DFT results

Cd2GeSe4 (I-42m), (101) surface, 21.0 Å film by SCAN+rVV10 => E_vac − E_CBM 4.47 eV
lead tin sulfide (PbSn4S5) (No. 79), (1 0 0) face, 9.1 Å film by AM05 => E_vac − E_CBM 3.39 eV
indium telluride (In2Te5) (No. 12), atomically thin sheet, 4 layers by r2SCAN+D3(BJ) => E_vac − E_CBM 4.10 eV
SnH2F2 (No. 4), atomically thin sheet, 2 layers by DFT (LDA) => E_vac − E_CBM 2.30 eV